Computed values

tetragonal CsTaW2N6 (cesium tantalum tungsten nitride) (space group I41/amd, #141), temperature: 300 by Boltzmann equation in PET-MAD, on a structure that the potential relaxed and DFT didn't -> average phonon linewidth as a percentage of frequency at room temperature from a BTE calculation with a machine learning potential (MLP) 36.75 %